Calculated properties

SiH2I2 adsorbed on Si-terminated C54-TiSi2(111) precovered with 1.7 C6H6 per nm², 1.82 nm² cell
functional: rev-vdW-DF2
remark: an adsorbate has partly split; an adsorbed state may be short-lived; it may split as it lands
d_min(I–Ti), adsorbate I to surface Ti: 3.04 Å
nearest-neighbour distance from adsorbate Si to surface Si: 2.38 Å
largest I-Si bond length inside the adsorbate: 3.08 Å
largest Si-H bond length inside the adsorbate: 1.50 Å